First-principles data

InGaSbBi (R3m) by PET-OMAD-S (machine-learned potential) => cell volume per atom 33.1 A^3/atom
Ge3Si5 (Amm2) by PET-OMat-S (machine-learned potential) => cell volume per atom 21.5 A^3/atom
WC-type molybdenum monocarbide by MACE-MPA-0 (machine-learned potential) => cell volume per atom 10.3 A^3/atom
AsSbSeTe2 (Imm2) by PET-OMAD-S (machine-learned potential) => cell volume per atom 26.9 A^3/atom